First-principles data

- diamond (carbon), ($\mathrm{B_{C}}$–$\mathrm{B_{C}}$) defect complex, ground-state configuration in each charge state: HSE06 formation energy change ΔE$_{form}$ at the VBM for defect charge -1 and a -1.5% hydrostatic change in cell volume 170 meV, formation energy change ΔE$_{form}$ at the VBM for defect charge -1 and a +1.5% hydrostatic change in cell volume -170 meV, ΔE$_{f}$ at -2% biaxial strain in the (001) plane, lowest-energy defect orientation, q = -1, E$_{F}$ = E$_{VBM}$ 228 meV, ΔE$_{f}$ at +2% biaxial strain in the (001) plane, lowest-energy defect orientation, q = -1, E$_{F}$ = E$_{VBM}$ -673 meV, formation enthalpy change of the defect in charge state -1 with uniaxial loading along [110] to -1% strain, preferred orientation, Fermi energy at the valence-band edge 18 meV, formation enthalpy change of the defect in charge state -1 with uniaxial loading along [110] to +1% strain, preferred orientation, Fermi energy at the valence-band edge -182 meV
- surface reaction Ru(cyclo[CCHCHCHCHCH])(chd)(ads) → Ru(chd)(ads) + cyclo[CCHCHCHCHCH](ads) on Ru(10$\bar{1}$1), chd: 1,3-cyclohexadiene: optB88-vdW//rev-vdW-DF2 (remark: the same calculation in rev-vdW-DF2 missed its lab check) E$_{a}$ from the adsorbed reactant 0.65 eV
- reaction MoO2(acac)2(g) → Mo(s) + 2 C2H2(g) + 6 CO(g) + 5 H2(g), acac: acetylacetonate: rev-vdW-DF2 (remark: this method missed its lab check, putting depositions too far uphill) reaction energy (electronic) 15.24 eV, reaction free energy at 200 °C with each gas at 1 bar 5.29 eV, reaction free energy at 300 °C with each gas at 1 bar 3.55 eV, reaction free energy at 400 °C with each gas at 1 bar 1.81 eV
- formation of neutral [CdF(OH)(H$_{2}$O)$_{3}$] plus H$_{2}$O and H⁺ from the [CdF(H$_{2}$O)$_{5}$]⁺ cation in water: DLPNO-CCSD(T)/CBS//B3LYP-D4 plus ωB97M-V/SMD solvation with no outer waters and a literature proton hydration energy (remark: the same calculation in ωB97M-V/SMD missed its lab check; the method's mean absolute error on like measurements is 4.4 log units; a structure keeps a stray imaginary mode) acid ionization constant (pK_a) at 25 °C 10.8
- adsorbed rhodium cluster of 5 atoms on the clean Ta-terminated θ-TaN(0001) surface, unreacted with the surface: r²SCAN+rVV10 (remark: this method missed its lab check; a larger cell may hold a lower, longer shape; the program warned about an electronic state; the slab's magnetism may be an artefact) energy of the heaped or upright form less the flat-lying form 4.02 eV
- surface-bound SiFN(CH$_{3}$)$_{2}$ on (10$\bar{1}$1)-oriented hexagonal MoSi$_{2}$ with silicon termination: rev-vdW-DF2 (remark: this method missed its lab check) formation energy with gas-phase CH$_{4}$, NH$_{3}$, SiH$_{4}$, HF and H$_{2}$ molecules as reference -1.22 eV
- reaction 3 Pt(MeCp)(CH3)3(g) + 1/2 Si2Cl6(g) → Pt3Si(s) + 3 cyclo[C(CH2)CHCHCHCH](g) + 9/4 C2H4(g) + 9/2 CH4(g) + 3 HCl(g): optB88-vdW//rev-vdW-DF2 (remark: this method missed its lab check, putting depositions too far uphill) reaction energy (electronic) -0.31 eV, reaction free energy at 200 °C with each gas at 1 bar -6.81 eV, reaction free energy at 300 °C with each gas at 1 bar -8.00 eV, reaction free energy at 400 °C with each gas at 1 bar -9.18 eV
- rearranged form of amorphous SiO2 with F, one impact of a neutral 25 eV Ar atom, incident along the normal, aimed at a point 0.1 Å from the middle of the widest gap between the top atoms, on a line that passes 1.84 Å from F 0.5 Å below the top and 1.56 Å from O 1.2 Å below the top, slab at 0 K: RPBE on r²SCAN geometries (remark: not checked against measurements; one trajectory, not a mean; a learned potential made the glass) net energy change of the relaxed slab plus any departed species at rest, relative to the pristine slab and the free projectile 4.25 eV